r2SCAN run on AsPdTeV2 (P2_1/m) finished: average V-site bond length (first coordination sphere) = 2.691 Å
PBEsol run on TeV2 (C2/m) finished: average V-site bond length (first coordination sphere) = 2.790 Å
PBEsol run on V6CSe2 (C2/m) finished: average V-site bond length (first coordination sphere) = 2.251 Å
r2SCAN run on Ga2O6V7 (C2/m) (remark: doubtful: a missing or small moment may come from starting with too little spin, or none) finished: average V-site bond length (first coordination sphere) = 1.999 Å